## Ga2NP (P1), S_{P} center (site 2 of 2), 1 out of 8
MACE-MPA-0 (machine-learned potential) results
energy of substitution: -0.5 eV